First-principles data

* a-InGaZnO4, O atom (bonded to 1 In, 1 Ga and 2 Zn; 2.65 Å from the defect) at an O vacancy (charge +2; the missing O was bonded to 1 In, 1 Ga and 2 Zn; nearest metals Zn at 1.9 Å, Ga at 2.4 Å, Zn at 2.5 Å, In at 2.6 Å and Ga at 3.4 Å): LAK on r²SCAN geometries (remark: such values missed their lab check; a learned potential made the glass; includes a lasting rearrangement of the glass; the sign means little, as η is near 1) ¹⁷O quadrupole coupling constant (C_Q) -2.92 MHz